{"compound": "intermetallic Mn2Mo2Cr3Ru", "space_group": "Pmmm", "method": "MACE-MPA-0 (machine-learned potential)", "polycrystalline shear modulus in the Voigt-Reuss-Hill approximation [GPa]": 93.79, "VRH Young's modulus [GPa]": 242.7, "Poisson's ratio (Voigt–Reuss–Hill average)": 0.294, "vL (polycrystal) [km/s]": 6.105, "transverse elastic wave velocity in the polycrystal [km/s]": 3.298, "Debye temperature (elastic) [K]": 460.8}
{"compound": "Hf12Te3S", "space_group": "P1", "system": "+1.2% biaxial strain in the (001) plane", "method": "DFT-PBEsol", "volume per atom [Å³ per atom]": 21.0}